First-principles data

compound, space group, system, functional, energy per atom referenced to the R3-ordered phase with 100% unlike pairs [meV per atom]
Na2MgHgF6, "R3, #146", R3 order with 46% unlike pairs, r²SCAN, 14.21